DFT results

r2SCAN gives AlSb2O4Br (P4/mmm) an orientationally averaged effective hole mass (harmonic average) of 0.689 mₑ and a median optical transition energy E_med of 6.115 eV. PBEsol gives orthorhombic cesium gold cadmium telluride CsAuCdTe₂ (Cmme, #67) an orientationally averaged effective hole mass (harmonic average) of 0.519 mₑ, a shear modulus (VRH average) of 5.88 GPa, an aggregate Young's modulus Y (VRH) of 15.82 GPa, a Poisson's ratio (Voigt–Reuss–Hill average) of 0.345 and a polycrystalline P-wave velocity of 1.948 km s⁻¹. MGGAC gives trigonal ordered Pb₂ZnS₁.₅Se₁.₅ (P3m1, #156) an orientationally averaged effective hole mass (harmonic average) of 0.787 mₑ. PBEsol gives hexagonal BaSrNI (P6̄m2, #187) (remark: doubtful) an orientationally averaged effective hole mass (harmonic average) of 2.987 mₑ. HISS predicts that monoclinic ordered Cd₀.₄Hg₀.₆S₀.₂Se₀.₂Te₀.₆ (Cm, #8) has an orientationally averaged effective hole mass (harmonic average) of 0.155 mₑ and an energy of mixing ΔE_mix (reference states: Cd₅SSeTe₃ and Hg₅SSeTe₃, both in space group Cm) of -5.855 meV atom⁻¹. PBEsol gives hexagonal rubidium orthoarsenate (P6₃, #173) (remark: doubtful) an orientationally averaged effective hole mass (harmonic average) of 6.902 mₑ. TM gives rhombohedral Al₃In₄PAs₆ (R3m, #160) an orientationally averaged effective hole mass (harmonic average) of 0.175 mₑ. r2SCAN predicts that cubic lithium indium aluminum chloride LiIn₂AlCl₆ (Fm3̄m, #225) has an orientationally averaged effective hole mass (harmonic average) of 0.856 mₑ. r2SCAN predicts that monoclinic ordered PbS₀.₂Se₀.₈ (C2/m, #12) (remark: doubtful) has an orientationally averaged effective hole mass (harmonic average) of 0.139 mₑ. HISS predicts that orthorhombic Al₆Os₂FeTi₂Hf (Imm2, #44) (remark: doubtful) has an orientationally averaged effective hole mass (harmonic average) of 0.527 mₑ. HISS predicts that tetragonal intermetallic Ti₂Ni₂InBi (I4̄2d, #122) has an orientationally averaged effective hole mass (harmonic average) of 0.695 mₑ, a shear modulus (VRH average) of 67.69 GPa, an aggregate Young's modulus Y (VRH) of 174.3 GPa, a c11 of 235.5 GPa, a c12 of 89.01 GPa and a c13 of 88.39 GPa. PBEsol gives triclinic ordered ZnSn₀.₂₅Ge₀.₇₅N₂ (P1, #1) an orientationally averaged effective hole mass (harmonic average) of 0.418 mₑ, a shear modulus (VRH average) of 88.08 GPa, an aggregate Young's modulus Y (VRH) of 225.3 GPa, a maximum zone-centre vibrational frequency of the computational cell of 737.6 cm-1, an energy of mixing ΔE_mix (reference states: ZnGeN₂ and ZnSnN₂, both in space group Pna21) of 10.28 meV atom⁻¹ and a Poisson's ratio (Voigt–Reuss–Hill average) of 0.279. LAK gives tetragonal calcium titanium platinum oxide Ca₂TiPtO₆ (I4/m, #87) (remark: doubtful) an orientationally averaged effective hole mass (harmonic average) of 1.901 mₑ. r2SCAN gives triclinic ordered CsSbSe₀.₅Te₁.₅ (P1, #1) (remark: doubtful: two programs disagree under PBEsol) an orientationally averaged effective hole mass (harmonic average) of 2.478 mₑ. PBEsol gives orthorhombic Mg₃BeSe₂Te₂ (Pmm2, #25) (remark: doubtful) an orientationally averaged effective hole mass (harmonic average) of 0.426 mₑ. r2SCAN+D3(BJ)-ATM gives orthorhombic strontium platinum oxide SrPtO₃ (Cmcm, #63) (remark: doubtful) an orientationally averaged effective hole mass (harmonic average) of 1.901 mₑ. r2SCAN predicts that triclinic AlGa₄As₂N₃ (P1, #1) (remark: doubtful) has an orientationally averaged effective hole mass (harmonic average) of 0.328 mₑ. PBEsol+D3(BJ) gives orthorhombic barium magnesium oxide BaMg₃O₄ (Cmmm, #65) (remark: doubtful) an orientationally averaged effective hole mass (harmonic average) of 1.004 mₑ. r2SCAN predicts that tetragonal strontium molybdenum selenide SrMoSe₄ (I4₁/a, #88) has an orientationally averaged effective hole mass (harmonic average) of 1.019 mₑ. AK13 gives tetragonal ThCs₂Cl₅I (I4mm, #107) an orientationally averaged effective hole mass (harmonic average) of 2.131 mₑ. TASK predicts that monoclinic scandium zinc tin nitride Sc₂ZnSnN₄ (Pm, #6) (remark: doubtful) has an orientationally averaged effective hole mass (harmonic average) of 1.571 mₑ. HLE16 predicts that SrCaZnTeO6 (Cm) (remark: doubtful) has an orientationally averaged effective hole mass (harmonic average) of 2.317 mₑ. r2SCAN predicts that tetragonal Na₂Ca₂SbBi (P4mm, #99) (remark: doubtful) has an orientationally averaged effective hole mass (harmonic average) of 1.238 mₑ. HSE06 predicts that monoclinic ordered In₀.₂₅Al₀.₅Ga₀.₂₅As₀.₂₅Sb₀.₇₅ (Pm, #6) has an orientationally averaged effective hole mass (harmonic average) of 0.142 mₑ and an energy of mixing ΔE_mix (reference states: InAl₃AsSb₃ and InGa₃AsSb₃, both in space group Pm) of -8.876 meV atom⁻¹. BLYP predicts that orthorhombic ordered Na₀.₅Li₀.₅MgBN₂ (C222, #21) has an orientationally averaged effective hole mass (harmonic average) of 1.343 mₑ, a shear modulus (VRH average) of 21.25 GPa, an aggregate Young's modulus Y (VRH) of 58.05 GPa, a maximum zone-centre vibrational frequency of the computational cell of 1672 cm-1, an energy of mixing ΔE_mix (reference states: LiMgBN₂ and NaMgBN₂, both in space group I4̄m2) of -1.590 meV atom⁻¹ and a Poisson's ratio (Voigt–Reuss–Hill average) of 0.366. PBEsol predicts that rhombohedral strontium bismuth gallium oxide SrBi₂Ga₂O₇ (R32, #155) (remark: doubtful) has an orientationally averaged effective hole mass (harmonic average) of 2.921 mₑ. WC predicts that orthorhombic ordered Hg₀.₂₅Mg₀.₇₅Te₀.₅Se₀.₅ (Cmm2, #35) has an orientationally averaged effective hole mass (harmonic average) of 0.273 mₑ. GFN1-xTB (tight binding) predicts that trigonal Mo₂WS₅Se (P3m1, #156) (remark: doubtful: it relaxed to a cell whose proportions differ from the given one's by over 8%) has an orientationally averaged effective hole mass (harmonic average) of 0.668 mₑ, a shear modulus (VRH average) of 32.17 GPa, an aggregate Young's modulus Y (VRH) of 81.00 GPa, a c11 of 166.7 GPa and a c12 of 37.81 GPa. PBEsol+D3(BJ)-ATM gives Ca3PBr3 (Pm-3m) an orientationally averaged effective hole mass (harmonic average) of 0.360 mₑ, a shear modulus (VRH average) of 27.92 GPa, an aggregate Young's modulus Y (VRH) of 69.03 GPa, a c11 of 108.4 GPa and a c12 of 11.20 GPa. WC gives monoclinic CdCu₂SiS₂Se₂ (C2, #5) an orientationally averaged effective hole mass (harmonic average) of 0.332 mₑ. r2SCAN gives tetragonal La₂SrTe₂F₄ (I4/mmm, #139) an orientationally averaged effective hole mass (harmonic average) of 0.471 mₑ. LDA predicts that HfCl2IBr (Pc) has an orientationally averaged effective hole mass (harmonic average) of 1.383 mₑ, a shear modulus (VRH average) of 8.42 GPa, an aggregate Young's modulus Y (VRH) of 21.74 GPa, a maximum zone-centre vibrational frequency of the computational cell of 313.9 cm-1 and a Poisson's ratio (Voigt–Reuss–Hill average) of 0.290.